Calculated properties

crystal & symmetry & case & method & remark & result & experiment \\
\hline
anatase TiO$_{2}$ & - & +1.5% uniaxial strain parallel to [110] & WC & - & theoretical lowest direct bandgap 2.347 eV & unstrained TiO2 (anatase, I41/amd): smallest direct gap = 3.5 eV \\
Au3 Y4 Zn1 & P4/mmm & - & HSE06 & - & theoretical energy band gap 0.00 eV & - \\
Mg5 Se8 Sn3 & R$\bar{3}$m & - & HSE06 & - & theoretical lowest direct bandgap 1.326 eV; hole effective mass (harmonic mean over directions) 0.529 m0 & - \\
As1 Ca2 N1 Sr1 & P4/mmm & - & DD-r2SCANH & - & theoretical energy band gap 1.33 eV & - \\
SnHf2SiO8 & Cmmm & - & evGW@r2SCAN & - & theoretical energy band gap 4.49 eV & - \\
Nb3 Sc4 Si4 V1 & I$\bar{4}$2m & - & PBEsol+SOC & doubtful: it includes the strain energy of another functional's geometry & enthalpy of mixing ΔH$_{mix}$ from the P4/nmm end members ScNbSi and ScVSi 6.540 meV atom⁻¹ & - \\
C1 Ni1 Rh2 Zn1 & P4/mmm & - & r2SCAN & - & density ρ 9.480 g cm⁻³; average nearest-neighbor distance ⟨d$_{NN}$⟩ 2.093 Å; unit-cell parameter a 4.015 Å; c lattice constant 3.716 Å; mean distance d$_{avg}$ of the 12 nearest atoms from the Zn site 2.770 Å & - \\
InGe & Fd-3m & - & PBEsol & - & theoretical energy band gap 0.00 eV & - \\
Rh1 Ta1 Zr2 & Cmmm & - & LDA (VWN) & - & theoretical energy band gap 0.00 eV & - \\
Heusler TiRu$_{2}$Sn & - & - & r2SCAN & - & G$_{Hill}$ 122.1 GPa; VRH Young's modulus 310.5 GPa; elastic constant C$_{11}$ 391.4 GPa; elastic constant C$_{12}$ 144.2 GPa; elastic constant C$_{44}$ 121.1 GPa & - \\
N2 Ta1 W1 & P$\bar{6}$ & - & PET-OMat-S (machine-learned potential) & - & cell volume per atom 11.2 A^3/atom & - \\
F6 In1 Sr1 & Fm$\bar{3}$m & - & HSE06 & - & theoretical energy band gap 0.00 eV & - \\
Ag3 Cd1 Pt6 & Pm & - & WC & - & near-Fermi-level density of states (DOS, window half-width ≈ 0.4 eV) 0.705 states/eV per atom & - \\
ordered Rb$_{0.5}$K$_{0.5}$ZnF$_{3}$ & Fm$\bar{3}$m & - & HLE17 & doubtful & hole effective mass (harmonic mean over directions) 1.341 m0 & - \\
Ag2 Ru1 Sc3 & P4/mmm & lattice parameters set to Sc$_{3}$RuPt$_{2}$ values & HSE06 & - & theoretical energy band gap 0.00 eV & - \\
HfZrPt2Ga4 & Amm2 & - & LDA & doubtful: it includes the strain energy of another functional's geometry & formation energy per atom -0.78 eV/atom & - \\
SrPdCd4 & F-43m & - & HISS+SOC & - & near-Fermi-level density of states (DOS, window half-width ≈ 0.2 eV) 0.077 states/eV per atom & - \\
ordered Ga$_{0.75}$Al$_{0.25}$P$_{0.25}$As$_{0.75}$ & P3m1 & - & r2SCAN & without LO-TO splitting & ω$_{max}$(Γ) 383 cm⁻¹ & - \\
HgCd3Se2Te2 & Cmm2 & - & PBEsol & - & cell volume per atom 31.3 A^3/atom & - \\
HfTaPdSi2 & Cm & - & r2SCAN & - & density ρ 11.05 g cm⁻³; average nearest-neighbor distance ⟨d$_{NN}$⟩ 2.500 Å; mean bond length at the Hf site for 15-fold coordination 3.010 Å; mean bond length at the Ta site for 15-fold coordination 3.009 Å & - \\
Al2 Cu3 Mo1 & P4/mmm & - & rSCAN & - & theoretical energy band gap 0.00 eV & - \\
Mg2NBr & R-3m & - & HSE06+BSE & - & index of refraction at 589 nm (excitons included) 2.398 & - \\
In1 Y2 Zn1 & P4/mmm & - & PBEsol+SOC & - & near-Fermi-level density of states (DOS, window half-width ≈ 0.2 eV) 0.742 states/eV per atom; mean Fermi speed 3.121 10⁵ m/s & - \\
ordered CuAl$_{0.5}$Ga$_{0.5}$SSe & C2 & - & WC & - & enthalpy of mixing ΔH$_{mix}$ from the I212121 end members CuAlSSe and CuGaSSe 1.517 meV atom⁻¹ & - \\